First-principles data

formula, case, method, remark, average length of the stretching bonds [Å], Cartesian interatomic force constant along the bond [eV/Å²], contribution of the assigned motion to the band [%]
"hydroxylated α-cristobalite SiO2(101) (single silanols, 4.9 OH/nm²)", "band of the Si-O stretch of O bonded to Ru and Si (one mode per cell) at the reacting site after the step O-Ru(C5H5)(CO)2* + H2O → O-Ru(OH)(CO)2* + CpH (earlier: RuCpEt(CO)2 binds at O-H and loses Et as C2H6), 1.6 nm² cell", r2SCAN+rVV10, the product may have lower forms, 1.598, 29.5, 50